Computed values

At the r2SCAN level, an O atom (bonded to 1 Ga and 3 Zn at 1.87 to 2.12 Å) in a-InGaZnO<sub>4</sub> (cooling rate 270 K/ps) (pristine, quenched model 3) (remark: such values missed their lab check; a learned potential made the glass) shows a quadrupole coupling C_Q of ¹⁷O of 2.03 MHz and a field-gradient asymmetry η of 0.60.